Compound & System & Functional & Remark & Result \\
\hline
diamond(100)-(2×1) surface with H on both atoms of every dimer, one each, following adsorption of 3.0 HF per nm² & simulation cell with a 1.01 nm² cross-section parallel to the surface & r2SCAN+rVV10 & a rebuilt layer, which a real surface needn't reach; from a provisional projection & avg. ICOHP (C–C back bonds, intact), before modification, surface C binding 1 added F -10.08 eV; back-bond strength as mean ICOHP after modification, intact C–C bonds of surface C bonded to 1 added F -10.45 eV \\
initially bare 4H-SiC(11-20) after adsorption of 3.7 Br per nm² & simulation cell with a 1.07 nm² cross-section parallel to the surface & r2SCAN+rVV10 & from a provisional projection & avg. ICOHP (Si–C back bonds, intact), before modification, surface Si binding 1 added Br -8.46 eV; final-state average ICOHP of the unbroken back bonds to C of surface Si atoms having 1 added Br neighbors -7.46 eV \\